Computed values

When a (100)-oriented surface of Sc2AgGa2 (P4/mbm, No. 127) (13.4 Å thick) is calculated with vdW-DF3-opt2, the vacuum work function is 3.89 eV.